First-principles data

Compound  Space group  System  Method  Interatomic distance d_P–O from the defect P, averaged over 3 adjacent O atoms [Å]  Bond length r(C–P) in the defect centre [Å]
α-quartz SiO2  P3221  C on O's site next to P on Si's site, charge +1, C1 symmetry  HSE06 at r²SCAN's lattice  1.533  1.711